DFT results

Im-3m Cr(100) on F-43m GaN(100) | r2SCAN+rVV10 with HSE06 band edges (remark: this method failed a lab check: a barrier's change between two metals on one substrate) | n-type SBH 0.98 eV | p-type SBH 2.03 eV [measured: Cr on GaN: Schottky barrier for electrons 0.53 eV (chemically cleaned, air-exposed surface, I-V)]